At the r²SCAN+rVV10 level, one H2 molecule in amorphous Y2O3 (at one cell's bottleneck, in a ring of 5 Y and 5 O atoms, centred 1.3 Å from the nearest atom of the undisturbed glass, closest contact H to O 1.81 Å) (remark: not checked against measurements; a learned potential made the glass; bonds of the glass change; for the intact gas, which may also react with the glass) shows an overall permeation barrier along the optimal minimum-energy path (MEP) through the glass, referenced to the isolated gas species of 1.56 eV, a bottleneck energy of the easiest diffusion path through the glass, relative to the most stable site of 1.62 eV and a permeation-barrier zero-point correction ΔE_ZPE of 0.17 eV.
According to r²SCAN on r²SCAN+rVV10 geometries, one NO molecule in organosilicate glass (SiCOH) with one methyl group to each Si (modelled as Si22C22O33H66) (at one cell's bottleneck, centred 1.57 Å from the nearest atom of the undisturbed glass, closest contact N to H 2.27 Å) (remark: not checked against measurements; the glass is a bond-switching model; the search can miss sites where the gas takes an electron or reacts; what the saddle joins is unconfirmed; the top is approximate, as no saddle converged) has an overall permeation barrier along the optimal minimum-energy path (MEP) through the glass, referenced to the isolated gas species of 0.52 eV and a bottleneck energy of the easiest diffusion path through the glass, relative to the most stable site of 0.55 eV.
At the PBE0-D3(BJ) on r²SCAN+rVV10 geometries level, one H2O molecule in amorphous Si40O70 (SiOₓ, x = 1.75) (at one cell's bottleneck, in a ring of 10 Si and 9 O atoms, centred 2.03 Å from the nearest atom of the undisturbed glass, closest contact H to O 1.68 Å) (remark: not checked against measurements; the glass is a bond-switching model) shows an overall permeation barrier along the optimal minimum-energy path (MEP) through the glass, referenced to the isolated gas species of 0.38 eV and a bottleneck energy of the easiest diffusion path through the glass, relative to the most stable site of 0.80 eV.
At the PBE0-D3(BJ) on r²SCAN+rVV10 geometries level, one HF molecule in amorphous As2Se3 (at one cell's bottleneck, centred 1.81 Å from the nearest atom of the undisturbed glass, closest contact H to Se 2.14 Å) (remark: not checked against measurements; a learned potential made the glass; a lower path may be missing) shows an overall permeation barrier along the optimal minimum-energy path (MEP) through the glass, referenced to the isolated gas species of 0.27 eV and a bottleneck energy of the easiest diffusion path through the glass, relative to the most stable site of 0.72 eV.
According to r²SCAN+rVV10, one H2 molecule in Na2Si2O5 with an amorphous structure (at one cell's bottleneck, in a ring of 2 Na, 4 Si and 6 O atoms, centred 2.25 Å from the nearest atom of the undisturbed glass, closest contact H to O 2.10 Å) (remark: not checked against measurements; a learned potential made the glass; one of the path's saddles is unconfirmed, so the barrier may be too low) has an overall permeation barrier along the optimal minimum-energy path (MEP) through the glass, referenced to the isolated gas species of 0.42 eV, a bottleneck energy of the easiest diffusion path through the glass, relative to the most stable site of 0.60 eV and a permeation-barrier zero-point correction ΔE_ZPE of 0.14 eV.
According to PBE0-D3(BJ) on r²SCAN+rVV10 geometries, one Ne atom in LaAlO3 with an amorphous structure (remark: not checked against measurements; a learned potential made the glass; in some cells the top is approximate, as no saddle converged) has an energy barrier for permeation from the gas phase to the highest saddle point on the most favourable path through the glass, median across 5 simulation cells of 2.00 eV.
According to r²SCAN on r²SCAN+rVV10 geometries, one H2 molecule in amorphous SnO2 (remark: not checked against measurements; a learned potential made the glass; for the intact gas, which may also react with the glass; in some cells a lower path may be missing) has an energy barrier for permeation from the gas phase to the highest saddle point on the most favourable path through the glass, median across 5 simulation cells of 2.09 eV and a median migration energy Em of 5 model cells (deepest site to the peak of the lowest-barrier path across the glass) of 1.76 eV.
At the r²SCAN+rVV10 level, one N2 molecule in Sc2O3 with an amorphous structure (remark: not checked against measurements; a learned potential made the glass; for the intact gas, which may also react with the glass; in some cells a lower path may be missing, or the gas is partly an ion, which semilocal DFT favours, or one of the path's saddles is unconfirmed, so the barrier may be too low) shows an energy barrier for permeation from the gas phase to the highest saddle point on the most favourable path through the glass, median across 5 simulation cells of 4.13 eV, a permeation activation energy EP including zero-point energy (highest point of the easiest path across the glass, gas-phase reference, 5-cell median) of 4.19 eV, a median migration energy Em of 5 model cells (deepest site to the peak of the lowest-barrier path across the glass) of 2.89 eV and a zero-point-corrected migration barrier (maximum along the most favorable pathway through the glass, referenced to the deepest site, median of 5 simulation cells) of 2.87 eV.